Computed values

* bare Ru(0001), reaction RuO4 → RuO3* + O* at a full inhibitor layer of butanethiol (bound by BuSH → C4H9S* + ½ H2; 5.7 per nm²), 1.57 nm² cell, gas at 10 Pa: transition-state theory on optB88-vdW//r²SCAN+rVV10 (remark: not checked against measurements; each molecule is taken to wait as the bound ion; from a constrained structure, not a true saddle; the adsorbed precursor is ionized, so this holds only at about one per cell; the inhibitors move aside, over an unknown barrier; the rate leaves out the wait in a deeper state, so may be far too fast; the top may be a constrained point on the way into the layer; with estimated vibrations) Arrhenius activation energy of the reaction from the adsorbed state (250 °C) 1.39 eV
* non-crystalline Al2O3 with 7.2 surface OH groups per square nanometer, reaction O-H* + Si3H8 → O-SiH2(SiH3)* + SiH4, supercell area 1.11 nm², p_gas = 10 Pa: transition-state theory on rev-vdW-DF2//r²SCAN+rVV10 (remark: this method missed its lab check on sticking probabilities; includes a surface proton's move; one patch of a glass that a learned potential made; other bonds change too; the slab has a lower form; with estimated vibrations) Arrhenius activation energy of the reaction from the adsorbed state (250 °C) 1.04 eV
* non-crystalline InGaZnO4 with 6.9 surface OH groups per square nanometer, reaction O-H* + Ru(tmm)(CO)3 → O-Ru(CO)3(tmm·H)* (Ru(tmm)(CO)3 = tricarbonyl(trimethylenemethane)ruthenium) at a full inhibitor layer of aniline (bound by aniline + OH* → C6H6N* + H2O; 4.3 per nm²), supercell area 1.16 nm², p_gas = 10 Pa: transition-state theory on optB88-vdW//r²SCAN+rVV10 (remark: not checked against measurements; from a constrained structure, not a true saddle; one patch of a glass that a learned potential made; the slab has a lower form; with estimated vibrations) Arrhenius activation energy of the reaction from the adsorbed state (250 °C) 3.54 eV, log10 of the rate constant of the reaction from the adsorbed state in s⁻¹ (250 °C) -21.3, log10 of the reaction probability per collision (250 °C) -32.9
* bare Cu(111) surface, reaction Ru(EtCp)2 → C14H17Ru* + H* (by C-H scission; Ru(EtCp)2 = bis(ethylcyclopentadienyl)ruthenium) at a full inhibitor layer of butyltrihydroxysilane (bound by Si(nBu)(OH)3 → SiC4H11O3* + ½ H2; 5.4 per nm²), supercell area 1.48 nm², p_gas = 10 Pa: transition-state theory on optB88-vdW//r²SCAN+rVV10 (remark: not checked against measurements; a surface atom is drawn up, over an unknown barrier; from a constrained structure, not a true saddle; the reference layer relaxed to a lower form; with estimated vibrations) Arrhenius activation energy of the reaction from the adsorbed state (250 °C) 3.49 eV, log10 of the rate constant of the reaction from the adsorbed state in s⁻¹ (250 °C) -19.8, log10 of the reaction probability per collision (250 °C) -32.4
* non-crystalline HfO2 with 6.7 surface OH groups per square nanometer, reaction O-H* + HfCp(NMe2)3 → O-Hf(C5H5)(NMe2)2* + HNMe2 (HfCp(NMe2)3 = (cyclopentadienyl)tris(dimethylamido)hafnium) at a full inhibitor layer of trimethoxy(phenyl)silane (bound by SiPh(OMe)3 + H* → SiC8H11O2* + CH4O; 2.5 per nm²), less one molecule per cell,, supercell area 1.19 nm², p_gas = 10 Pa: transition-state theory on optB88-vdW//r²SCAN+rVV10 (remark: not checked against measurements; a surface atom is drawn up, over an unknown barrier; an unconfirmed saddle; one patch of a glass that a learned potential made; the reference layer relaxed to a lower form; the top may be a constrained point on the way into the layer; with estimated vibrations) Arrhenius activation energy of the reaction from the adsorbed state (250 °C) 1.31 eV, log10 of the rate constant of the reaction from the adsorbed state in s⁻¹ (250 °C) -1.9, log10 of the reverse rate constant in s⁻¹ (250 °C) 8.2, log10 of the reaction probability per collision (250 °C) -8.7
* bare TiN(100), reaction Ru(tmm)(CO)3 → Ru(tmm)(CO)2* + CO* (Ru(tmm)(CO)3 = tricarbonyl(trimethylenemethane)ruthenium) at a full inhibitor layer of benzoic acid (bound by PhCOOH → C7H5O2* + ½ H2; 5.6 per nm²), 1.78 nm² cell, gas at 10 Pa: transition-state theory on r²SCAN+rVV10 (remark: not checked against measurements; a surface atom is drawn up, over an unknown barrier; from a constrained structure, not a true saddle; with estimated vibrations) Arrhenius activation energy of the reaction from the adsorbed state (250 °C) 6.79 eV, log10 of the prefactor of the reaction from the adsorbed state in s⁻¹ (250 °C) 11.3, log10 of the rate constant of the reaction from the adsorbed state in s⁻¹ (250 °C) -54.1, log10 of the reaction probability per collision (250 °C) -68.7
* Ge(100)-p(2×2) (bare surface, buckled dimers), reaction Si3H8 → SiH(SiH3)2* + H*, supercell area 1.28 nm², p_gas = 10 Pa: transition-state theory on HSE06-D3(BJ)//r²SCAN+rVV10 (remark: r2SCAN+rVV10 missed its lab check on sticking probabilities; a lower path may exist) Arrhenius activation energy of the reaction from the adsorbed state (250 °C) 0.63 eV, log10 of the rate constant of the reaction from the adsorbed state in s⁻¹ (250 °C) 7.2, log10 of the reverse rate constant in s⁻¹ (250 °C) -5.5, log10 of the reaction probability per collision (250 °C) -1.2
* non-crystalline SiO2 with 4.1 surface OH groups per square nanometer, reaction [C6H5O3P]H* + Ru(EtCp)2 → [C6H5O3P]Ru(EtCp)* + EtCpH (Ru(EtCp)2 = bis(ethylcyclopentadienyl)ruthenium) at a full inhibitor layer of phenylphosphonic acid (bound by PhPO3H2 + OH* → PC6H6O3* + H2O; 3.4 per nm²), supercell area 1.45 nm², p_gas = 10 Pa: transition-state theory on r²SCAN+rVV10 (remark: not checked against measurements; from a constrained structure, not a true saddle; one patch of a glass that a learned potential made; the slab has a lower form; with estimated vibrations) Arrhenius activation energy of the reaction from the adsorbed state (250 °C) 2.34 eV, log10 of the prefactor of the reaction from the adsorbed state in s⁻¹ (250 °C) 11.1, log10 of the rate constant of the reaction from the adsorbed state in s⁻¹ (250 °C) -11.5, log10 of the reverse rate constant in s⁻¹ (250 °C) 1.8, log10 of the reaction probability per collision (250 °C) -24.2
* bare C54-TiSi2(001), reaction C6H9* + H2O → hexyne + OH* at a full inhibitor layer of 3-hexyne (bound by hexyne → C6H9* + H*; 2.6 per nm²), 1.57 nm² cell, gas at 10 Pa: transition-state theory on rev-vdW-DF2//r²SCAN+rVV10 (remark: r2SCAN+rVV10 missed its lab check on layers' densities and losses; the slab has a lower form; with estimated vibrations) Arrhenius activation energy of the reaction from the adsorbed state (250 °C) 0.17 eV, log10 of the rate constant of the reaction from the adsorbed state in s⁻¹ (250 °C) 10.1, log10 of the reverse rate constant in s⁻¹ (250 °C) 5.6, Arrhenius activation energy of desorption of the gaseous product (250 °C) 1.59 eV, log10 of the rate constant of desorption of the gaseous product in s⁻¹ (250 °C) 4.1, log10 of the reaction probability per collision (250 °C) -6.1
* bare W(110) surface, reaction HfCl4 → HfCl3* + Cl* at a full inhibitor layer of butanethiol (bound by BuSH → C4H9S* + ½ H2; 6.1 per nm²), supercell area 1.48 nm², p_gas = 10 Pa: transition-state theory on optB88-vdW//r²SCAN+rVV10 (remark: not checked against measurements; from a constrained structure, not a true saddle; the top may be a constrained point on the way into the layer; with estimated vibrations) Arrhenius activation energy of the reaction from the adsorbed state (250 °C) 4.03 eV, log10 of the rate constant of the reaction from the adsorbed state in s⁻¹ (250 °C) -27.2, log10 of the reaction probability per collision (250 °C) -40.6
* amorphous Si3N4 surface with 4.3 NH2 nm⁻² and 4.3 NH nm⁻², reaction N-H* + Si(NCO)4 → N-Si(NCO)3* + HNCO, supercell area 1.16 nm², p_gas = 10 Pa: transition-state theory on rev-vdW-DF2//r²SCAN+rVV10 (remark: this method missed its lab check on sticking probabilities; its edge-sharing tetrahedra may be unusually reactive; one patch of a glass that a learned potential made; the slab has a lower form) Arrhenius activation energy of the reaction from the adsorbed state (250 °C) 0.40 eV, log10 of the rate constant of the reaction from the adsorbed state in s⁻¹ (250 °C) 7.3, log10 of the reverse rate constant in s⁻¹ (250 °C) 3.0, log10 of the reaction probability per collision (250 °C) -5.3
* Cu2O(100) with 5.6 bridging OH per nm² (a model of copper's native oxide), carrying the product of MoCp2H2 → MoH(C5H5)2* + H*, reaction MoH(C5H5)2* + H2 → MoH2(C5H5)* + CpH, supercell area 1.43 nm², p_gas = 10 Pa: transition-state theory on r²SCAN+rVV10 (remark: not checked against measurements) Arrhenius activation energy of the reaction from the adsorbed state (250 °C) 1.99 eV, log10 of the prefactor of the reaction from the adsorbed state in s⁻¹ (250 °C) 10.2, log10 of the rate constant of the reaction from the adsorbed state in s⁻¹ (250 °C) -9.0, log10 of the reverse rate constant in s⁻¹ (250 °C) 1.0, Arrhenius activation energy of desorption of the gaseous product (250 °C) 1.03 eV, log10 of the prefactor of desorption of the gaseous product in s⁻¹ (250 °C) 18.2